Computed values

compound	symmetry	system	theory	remark	result
wurtzite-type CoO(0001) surface with a bridging OH coverage of 5.7 nm⁻² (model of the native oxide of Co)	-	tetrakis(dimethylamido)hafnium adsorbed on a full inhibitor layer of acetylacetone (enol) (bound by Hacac + OH* → C5H7O2* + H2O; 2.8 per nm²), A = 1.40 nm² per cell	transition-state theory on rev-vdW-DF2//r2SCAN+rVV10	not checked against measurements; this method nearly closes the oxide's gap; with estimated vibrations	log10 of the rate constant for non-dissociative desorption in s⁻¹ at 150 °C 12.9
clean Ge(001)-2×1	-	reaction In (adatom) + Ge (top layer) → In (top layer) + Ge (adatom) (incorporation of an adatom), 2.56 nm² cell	rev-vdW-DF2//r2SCAN+rVV10	not checked against measurements	ΔE_inc (negative if favourable) 0.35 eV
Zn-doped monoclinic Hf0.5Zr0.5O2 (P21/c) with Zn on 6.25% of cation sites and charge-compensating vacancies on 3.12% of O sites	-	no applied stress, one SQS realization with cell contents Hf15Zr15Zn2O62	r2SCAN+rVV10	-	CN_eff(Zn) 5.1; d_mean(Zn), bond length 2.073 angstrom; CN_eff(Hf) 6.6; d_mean(Hf), bond length 2.124 angstrom; CN_eff(Zr) 6.5; d_mean(Zr), bond length 2.130 angstrom
S at the Σ5 (310)[001] symmetric tilt grain boundary in fcc Cu	-	substituting for Cu, 4.95 solute atoms per nm²	PBEsol + Landauer transport	the same calculation in r2SCAN missed its lab check on pure metals' clean boundaries; the solute changed the boundary's structure	increase in resistance-area product over the clean boundary 0.466 fΩ m²; specific resistance 0.617 fΩ m²; 1 − T̄ (T̄ = mean electron transmission probability) 41.5 %; ballistic Landauer conductance per unit area 0.6717 ×10¹⁵ S/m²
W_3 cluster on 1L-WS2	-	lowest-energy 3D or upright configuration	r2SCAN+rVV10	-	shortest W-W internuclear distance in the cluster 2.19 angstrom; d_min to surface S 2.36 angstrom; total Bader charge of the cluster 0.94 e; cluster net spin magnetic moment from Hirshfeld analysis 0.0 Bohr magnetons; adhesion energy from a single-point free-cluster reference at the supported geometry (positive if bound) 3.00 eV
gas-phase reaction YCl2(OEt) → YCl2 + OEt	-	-	PBE0-D3(BJ)	not checked against measurements	bond dissociation enthalpy at 298 K 468.9 kJ mol⁻¹; reaction entropy at a temperature of 298 K and a pressure of 1 bar 167 J/(mol K)
H at a (10-11)[1-210] STGB in hcp Ru	-	interstitial segregant, 7.6 atoms/nm² of boundary	r2SCAN + Landauer transport	this method missed its lab check on pure metals' clean boundaries	increase in resistance-area product over the clean boundary 0.077 fΩ m²; specific resistance 0.361 fΩ m²; 1 − T̄ (T̄ = mean electron transmission probability) 37.0 %; ballistic Landauer conductance per unit area 1.024 ×10¹⁵ S/m²
InGaZnO4	P2/m	interstitial H next to interstitial O, with its cations ordered, in its lowest form at each charge	HSE06	the pair may not be bound; the supercell may bias an open shell's anisotropy; not checked against measurements	strain derivative of the defect formation energy, dE_f/dε, for biaxial tension in the (001) plane, q = +2, EF at the VBM 170 meV/%; formation energy strain slope, uniaxial tension ∥ [100], q = +2, EF − E_VBM = 0 34 meV/%
CH3CCH* ⟶ CH2CCH* + H* at the Si-terminated (011) facet of PtSi (lattice constants b < a < c)	-	-	rev-vdW-DF2	not checked against measurements	energy change of the surface reaction, each species adsorbed on its own 0.36 eV
dissociative attachment (e + Ir(PF3) → PF3⁻ + Ir, gas phase)	-	-	CCSD(T)//ωB97X-D3(BJ)	not checked against measurements; includes a large, rough spin-orbit shift	thermochemical threshold at 0 K 3.11 eV
Sc-rich antiphase boundary on (1 0 1) with displacement vector 1/2[1 -1 0] in L12 Al3Sc	-	-	PBEsol + Landauer transport	the same calculation in r2SCAN missed its lab check on pure metals' clean boundaries	specific resistance 1.34 fΩ m²; 1 − T̄ (T̄ = mean electron transmission probability) 43.4 %; ballistic Landauer conductance per unit area 0.3249 ×10¹⁵ S/m²
WO((CH3)3CN)* → WO* + (CH3)3CN* on the W(110) surface	-	-	rev-vdW-DF2	this method puts whole depositions too far uphill	energy change of the surface reaction, each species adsorbed on its own 0.02 eV